{"formula": "ZnGeN2", "sg": "C222", "xc": "r2SCAN with spin-orbit coupling", "spin splitting at the valence edge in r2SCAN [meV]": 0.000, "Rashba coefficient of the valence edge in r2SCAN [eV Å]": 0.03, "spin splitting at the conduction edge in r2SCAN [meV]": 0.000, "Rashba coefficient of the conduction edge in r2SCAN [eV Å]": 0.01, "valley splitting of the valence edge in r2SCAN [meV]": 0.000}
{"formula": "BaAg2S2", "sg": "I41/amd", "xc": "r2SCAN with spin-orbit coupling", "spin splitting at the valence edge in r2SCAN [meV]": 0.000, "Rashba coefficient of the valence edge in r2SCAN [eV Å]": 0.00, "spin splitting at the conduction edge in r2SCAN [meV]": 0.000, "Rashba coefficient of the conduction edge in r2SCAN [eV Å]": 0.00, "valley splitting of the valence edge in r2SCAN [meV]": 0.000}
{"formula": "GaHTe", "sg": "Cmc21", "xc": "r2SCAN with spin-orbit coupling", "spin splitting at the valence edge in r2SCAN [meV]": 4, "Rashba coefficient of the valence edge in r2SCAN [eV Å]": 0.06, "share of the valence edge's spins on one axis in r2SCAN [%]": 52, "overall share of the valence edge's spins on one axis in r2SCAN [%]": 52, "spin splitting at the conduction edge in r2SCAN [meV]": 22}
{"formula": "Bi₂InAlSe₆", "sg": "P3m1, no. 156", "xc": "r2SCAN with spin-orbit coupling", "spin splitting at the valence edge in r2SCAN [meV]": 97, "spin splitting at the conduction edge in r2SCAN [meV]": 73, "Rashba coefficient of the conduction edge in r2SCAN [eV Å]": 1.08, "share of the conduction edge's spins on one axis in r2SCAN [%]": 50, "overall share of the conduction edge's spins on one axis in r2SCAN [%]": 50}
{"formula": "Tl₂PbGeI₆", "sg": "R3, no. 146", "xc": "r2SCAN with spin-orbit coupling", "spin splitting at the valence edge in r2SCAN [meV]": 0.000, "Rashba coefficient of the valence edge in r2SCAN [eV Å]": 0.11, "share of the valence edge's spins on one axis in r2SCAN [%]": 42, "overall share of the valence edge's spins on one axis in r2SCAN [%]": 42, "split-off energy of the conduction edge in r2SCAN [eV]": 0.803}
{"formula": "CsBiHgSe3", "sg": "Cmcm", "xc": "r2SCAN with spin-orbit coupling", "spin splitting at the valence edge in r2SCAN [meV]": 0.000, "Rashba coefficient of the valence edge in r2SCAN [eV Å]": 0.00, "spin splitting at the conduction edge in r2SCAN [meV]": 0.000, "Rashba coefficient of the conduction edge in r2SCAN [eV Å]": 0.00, "valley splitting of the valence edge in r2SCAN [meV]": 0.000}
{"formula": "RbAg3Te2", "sg": "C2/m", "xc": "r2SCAN with spin-orbit coupling", "spin splitting at the valence edge in r2SCAN [meV]": 0.000, "Rashba coefficient of the valence edge in r2SCAN [eV Å]": 0.00, "spin splitting at the conduction edge in r2SCAN [meV]": 0.000, "Rashba coefficient of the conduction edge in r2SCAN [eV Å]": 0.00, "valley splitting of the valence edge in r2SCAN [meV]": 0.000}
{"formula": "TlAgTe", "sg": "Pnma, no. 62", "xc": "r2SCAN with spin-orbit coupling", "spin splitting at the valence edge in r2SCAN [meV]": 0.000, "Rashba coefficient of the valence edge in r2SCAN [eV Å]": 0.00, "spin splitting at the conduction edge in r2SCAN [meV]": 0.000, "Rashba coefficient of the conduction edge in r2SCAN [eV Å]": 0.00, "valley splitting of the valence edge in r2SCAN [meV]": 0.000}
{"formula": "K₂TlInTe₄", "sg": "I-42m, no. 121", "xc": "r2SCAN with spin-orbit coupling", "spin splitting at the valence edge in r2SCAN [meV]": 9, "spin splitting at the conduction edge in r2SCAN [meV]": 0.000, "Rashba coefficient of the conduction edge in r2SCAN [eV Å]": 0.08, "share of the conduction edge's spins on one axis in r2SCAN [%]": 50, "overall share of the conduction edge's spins on one axis in r2SCAN [%]": 50}
{"formula": "LaBiWO6", "sg": "Pc", "xc": "r2SCAN with spin-orbit coupling", "spin splitting at the valence edge in r2SCAN [meV]": 17, "spin splitting at the conduction edge in r2SCAN [meV]": 154, "Rashba coefficient of the conduction edge in r2SCAN [eV Å]": 0.62, "share of the conduction edge's spins on one axis in r2SCAN [%]": 100, "overall share of the conduction edge's spins on one axis in r2SCAN [%]": 100}
{"formula": "SrCaZnBiAs", "sg": "Cmc21", "xc": "r2SCAN with spin-orbit coupling", "spin splitting at the valence edge in r2SCAN [meV]": 218, "Rashba coefficient of the valence edge in r2SCAN [eV Å]": 2.08, "share of the valence edge's spins on one axis in r2SCAN [%]": 100, "overall share of the valence edge's spins on one axis in r2SCAN [%]": 100, "spin splitting at the conduction edge in r2SCAN [meV]": 107}
{"formula": "SrCa₂Mg₆N₆", "sg": "P-31m, no. 162", "xc": "r2SCAN with spin-orbit coupling", "spin splitting at the valence edge in r2SCAN [meV]": 0.000, "Rashba coefficient of the valence edge in r2SCAN [eV Å]": 0.00, "spin splitting at the conduction edge in r2SCAN [meV]": 0.000, "Rashba coefficient of the conduction edge in r2SCAN [eV Å]": 0.00, "valley splitting of the valence edge in r2SCAN [meV]": 0.000}